DFT results

Q: What does r2SCAN+rVV10 give for wurtzite GaN containing 41.7 at.% scandium relative to total cations ((0001) film at +1% biaxial strain, one quasi-random Ga28Sc20N48 cell, uniform polarization reversal through the layered hexagonal structure) (remark: not checked against measurements)?
A: The transition-state energy for polarization switching, relative to the initial polar state is 203.7 meV per formula unit and the E_reversed − E_initial (dopants fixed in place) is -1.5 meV per formula unit.

Task: estimate the ωB97X-D3(BJ) result for gaseous Hf(NCO)2 (name: bis(isocyanato)hafnium).
Answer: Hirshfeld charge of the hafnium atom 0.59 e and Hirshfeld charge on each isocyanato ligand -0.30 e

Q: What does PBEsol ΔSCF on r2SCAN+rVV10 geometries give for a surface Ti atom (bonded to 7 Si, and to N of the adsorbate; level with the adsorbate-free surface's top heavy atom) beside intact adsorbed N2O on clean C54-TiSi2(001) (coverage 0.64 per nm²) (remark: its lab check passed, but had no case like this; the thin slab distorts; the surface is metastable, as it has a lower form; its calibration, in a metal, may not carry over; at best metastable, as a reacted form is lower)?
A: The BE(Ti 2p3/2) relative to the Fermi edge with single-line experimental calibration is 453.87 eV.

Q: What does rev-vdW-DF2 give for the splitting of C2H5* into CH3* and CH2* on the tetragonal MoSi2(112) surface with silicon as the outermost layer (remark: this method missed its lab check)?
A: The activation energy from the adsorbed reactant is 2.50 eV.